At the r2SCAN level, monoclinic YAu6Sn (C2/m, #12) shows a per-atom electron population of the occupied Sn(5p) states of 2.9 and an occupied Sn 5p band centre relative to EF of -4.16 eV.